Hf2Ni2Ir2ZnAl [P-4m2] by DFT (r2SCAN) => shear modulus 40.2 GPa, Young's modulus 113 GPa, Poisson ratio 0.40, density 13.4 g/cm³, hydrostatic bulk modulus 198 GPa, universal anisotropy index 7.2
Hf<sub>3</sub>NiPd<sub>3</sub>As<sub>4</sub> [Pm] by DFT (r2SCAN) => shear modulus 54.7 GPa, Young's modulus 145 GPa, Poisson ratio 0.33, density 10.5 g/cm³, hydrostatic bulk modulus 138 GPa, universal anisotropy index 0.24
K<sub>2</sub>CuTaS<sub>4</sub> [Fddd] by r2SCAN+rVV10 => shear modulus 11.9 GPa, Young's modulus 30.8 GPa, Poisson ratio 0.29, density 3.65 g/cm³, hydrostatic bulk modulus 22.7 GPa, universal anisotropy index 1.9
MnCo<sub>2</sub>Zn<sub>2</sub> [R-3m] by DFT (r2SCAN) => shear modulus 62.6 GPa, Young's modulus 163 GPa, Poisson ratio 0.30, density 8.24 g/cm³, hydrostatic bulk modulus 136 GPa, universal anisotropy index 4.9
Ba<sub>4</sub>SbAsO [I4mm] by r2SCAN+rVV10 => shear modulus 20.5 GPa, Young's modulus 52.3 GPa, Poisson ratio 0.28, density 5.24 g/cm³, hydrostatic bulk modulus 39.0 GPa, universal anisotropy index 0.08
copper chromium diselenide (CuCrSe<sub>2</sub>) [R3m] by DFT (r2SCAN) => shear modulus 36.8 GPa, Young's modulus 96.2 GPa, Poisson ratio 0.31, density 5.95 g/cm³, hydrostatic bulk modulus 82.3 GPa, universal anisotropy index 0.31
C<sub>5</sub>H<sub>6</sub>N<sub>2</sub>NiO<sub>6</sub> [P-1] by r2SCAN+U+rVV10 => shear modulus 18.7 GPa, Young's modulus 48.3 GPa, Poisson ratio 0.29, density 2.24 g/cm³, hydrostatic bulk modulus 24.7 GPa, universal anisotropy index 8.5
Hf<sub>2</sub>TiRh [P4/mmm] by DFT (r2SCAN) => shear modulus 62.8 GPa, Young's modulus 164 GPa, Poisson ratio 0.31, density 11.4 g/cm³, hydrostatic bulk modulus 143 GPa, universal anisotropy index 0.04
Gd<sub>3</sub>Co<sub>2</sub>Ge<sub>4</sub> [C2/m] by DFT (r2SCAN) => shear modulus 58.1 GPa, Young's modulus 145 GPa, Poisson ratio 0.24, density 8.44 g/cm³, hydrostatic bulk modulus 94.0 GPa, universal anisotropy index 0.52
gamma-aluminium hydride by DFT (r2SCAN) => shear modulus 32.3 GPa, Young's modulus 78.8 GPa, Poisson ratio 0.22, density 1.31 g/cm³, hydrostatic bulk modulus 47.0 GPa, universal anisotropy index 0.67 [measured: AlH3 (R-3c): bulk modulus = 40 GPa; AlH3 (α, R-3c): density = 1.477 g/cm³]
Ba<sub>3</sub>Sr<sub>7</sub>Ga<sub>4</sub> [C2/m] by DFT (r2SCAN) => shear modulus 6.8 GPa, Young's modulus 18.1 GPa, Poisson ratio 0.34, density 3.76 g/cm³, hydrostatic bulk modulus 18.1 GPa, universal anisotropy index 1.8
BaCu<sub>2</sub>Ge<sub>2</sub> [I4/mmm] by DFT (r2SCAN) => shear modulus 36.5 GPa, Young's modulus 92.7 GPa, Poisson ratio 0.27, density 6.78 g/cm³, hydrostatic bulk modulus 65.2 GPa, universal anisotropy index 0.72